C$_{12}$H$_{16}$Cl$_4$N$_2$O$_6$Pt (P$\bar{1}$), at a pressure of 2 GPa; r2SCAN+D3(BJ); average electron effective mass: 1.82 m₀
NpIr$_2$Si$_2$ (P4/nmm), under uniaxial strain of +1.5% in the [001] direction; PET-OMat-S (machine-learned potential) (remark: not the ground state); wavenumber of the lowest-lying optical phonon at the Brillouin zone centre (negative if imaginary): 60.12 1/cm
LaIrAl (P$\bar{6}$2m); HSEsol; calculated bandgap: 0.00 eV
MgZrAu (P4/nmm); HSE06; N(E) within ~0.2 eV of E$_F$: 0.256 states/eV per atom; G$_{VRH}$: 50.45 GPa; polycrystalline Young's modulus (Hill): 123.5 GPa; c$_{11}$: 143.2 GPa; c$_{12}$: 48.68 GPa; c$_{13}$: 51.13 GPa
C4H12Br4FeAs (F-43m), +4.5% shear strain between [001] and [110]; rVV10 (remark: doubtful); average electron effective mass: 8.25 m₀
Cd$_4$Bi$_3$SbO$_{14}$ (C2/m); PBEsol; calculated bandgap: 0.00 eV
ordered GaAs$_{0.5}$P$_{0.5}$ (Pmc2$_1$); r2SCAN; shear sound speed (polycrystalline): 3.308 km s⁻¹; Debye temperature Θ$_D$ from the average sound velocity: 392.7 K
MnFe9CoPt (P4mm); PBEsol; calculated bandgap: 0.00 eV
ZrVN$_2$ (P3m1); r2SCAN; a: 3.129 Å; c-axis length: 14.73 Å; mass density: 6.786 g/cm^3; mean distance to the closest neighbouring atom: 2.159 Å; d$_{min}$(Zr–first shell): 2.217 Å; longest Zr bond length in the first coordination shell: 2.259 Å
MgCu$_2$SiSSe$_3$ (Cm), (001) in-plane biaxial strain of -0.8%; MS2; average electron effective mass: 0.18 m₀
WCo$_7$ (Fm$\bar{3}$m), +2% (001) biaxial strain, out-of-plane dimension fixed; HSE06; magnetic moment per atom: 1.60 μB per atom
AgAuGa$_2$S$_4$ (P222$_1$); PET-OMat-S+D3(BJ) (machine-learned potential); enthalpy of formation: -0.50 eV/atom
AgCdSbS4 (C2), C2 order; r2SCAN+D3(BJ) (remark: doubtful: it includes the strain energy of another functional's geometry); relative energy E$_{rel}$ (reference: I$\bar{4}$ ordering): 155.1 meV per atom
BaAu$_3$Cu$_2$ (P6/mmm); PBEsol; N(E) within ~0.2 eV of E$_F$: 0.473 states/eV per atom
TaMnSe5 (P21/m); EV93 (remark: not the ground state); magnetic moment per atom: 0.53 μB per atom
C$_7$H$_5$Br$_2$NO$_2$ (P$\bar{1}$), at a pressure of 3 GPa; rVV10 (remark: doubtful); average electron effective mass: 6.05 m₀
MnPt$_4$Co$_5$ (P4/m); optB88-vdW; magnetic moment per atom: 1.24 μB per atom
InAl$_2$As$_2$Sb (Cm), at the lattice parameters of InAl$_2$P$_2$Sb; HSE06; calculated minimum direct band gap: 1.813 eV; hole eff. mass (directional harmonic avg.): 0.216 m₀
Ru$_2$NiSn$_3$ (Cmmm); PBEsol; Debye temperature Θ$_D$ from the average sound velocity: 354.9 K
In2Al4As5Sb (P3m1); PET-MAD-S 1.6 (machine-learned potential); B$_0$: 61 GPa
Ga6N3P2As (Pmm2); MACE-MPA-0 (machine-learned potential); B$_0$: 81 GPa
YAgCuIn (F$\bar{4}$3m); PET-OMat-S (machine-learned potential); enthalpy of formation: -0.33 eV/atom
In$_3$AlNP$_3$ (Amm2); r2SCAN; G$_{VRH}$: 34.92 GPa; polycrystalline Young's modulus (Hill): 91.48 GPa; isotropic Poisson ratio (VRH): 0.310; empirically estimated Vickers hardness: 5.273 GPa; isotropic aggregate V$_P$: 5.222 km s⁻¹; shear sound speed (polycrystalline): 2.741 km s⁻¹
VFeIr$_2$ (Pmmm); r2SCAN (remark: doubtful); N(E) within ~0.2 eV of E$_F$: 0.734 states/eV per atom; Fermi-surface average of v$_F$: 3.847 10⁵ m/s; spin polarisation in the vicinity of the Fermi level: -51.40 %; G$_{VRH}$: 119.1 GPa; polycrystalline Young's modulus (Hill): 310.0 GPa; largest local magnetic moment (spin contribution): 3.195 μ_B